Simulation summary

Formula & Symmetry & Case & Functional & Formation energy [eV/atom] & measured \\
\hline
Li3NiO3 & Pnnm & - & r2SCAN+U & -1.69 & - \\
La4Ti3O12 & R-3 & - & HSE06 & -3.48 & - \\
YCo2H6 & P6/mmm & - & r2SCAN & -0.31 & - \\
Sc2Co21B6 & Fm-3m & - & r2SCAN & -0.19 & - \\
Li2Cu5Si4O14 & P-1 & - & HSE06 & -1.97 & - \\
tetragonal strontium nickel tungstate & - & - & r2SCANh & -2.69 & - \\
ZnIn2SiN4 & I-42m & - & r2SCAN & -0.47 & - \\
Ba2IrO5 & Pnma & - & r2SCAN+rVV10 & -2.13 & - \\
ZnSc3N2 & P63/mmc & - & r2SCAN & -1.49 & - \\
Sr4PbO6 & R-3c & - & r2SCAN & -2.49 & - \\
CaSc4O6 & Cmcm & - & r2SCAN & -3.47 & - \\
beta-K2SO4-type barium orthosilicate & - & - & r2SCAN & -3.26 & formation enthalpy = -2287.8 kJ/mol (298 K) \\
B1 cerium nitride & - & - & r2SCAN & -1.70 & formation enthalpy = -78.2 kcal/mol (298 K) \\
YCuSn2 & Cmcm & - & r2SCAN & -0.40 & - \\
Mn2Al & I4/mmm & spin-unpolarized & r2SCAN & 0.02 & - \\
Sc2FeRh5B2 & P4/mbm & - & r2SCAN & -0.81 & - \\
Mn4Co8Ga3Ge & R-3m & - & r2SCAN & -0.24 & - \\
Fe7Al12 & P-1 & - & PBEsol & -0.31 & - \\
AgZn2InTe4 & I-4 & - & r2SCAN+rVV10 & -0.42 & - \\
NbRu2 & P6_3/mmc & - & r2SCAN & -0.15 & - \\
MoRu2 & C2/m & - & OFR2 & 0.01 & - \\
Ni2In-type MnNiGe & - & - & r2SCAN & -0.29 & - \\
Ti5NbC3 & C2/m & - & r2SCAN & -0.67 & - \\
Ca2ScSbO6 & P2_1/c & - & r2SCAN & -2.97 & - \\
PbZrO4 & Cmmm & - & r2SCAN & -2.31 & - \\
AgBi5S8 & C2/m & - & HSE06 & -0.33 & - \\
MnGa2 & P4/mmm & - & r2SCAN & -0.16 & - \\
hexagonal Sc3In & - & - & r2SCAN & -0.38 & - \\
KCrF6 & R-3 & - & r2SCAN+U & -2.61 & - \\
alpha-molybdenum digermanide & - & - & r2SCAN & -0.14 & - \\
scandium monotelluride & Fm-3m & - & r2SCAN & -1.26 & - \\
MgZr2Ag & P4/mmm & - & r2SCAN & 0.03 & - \\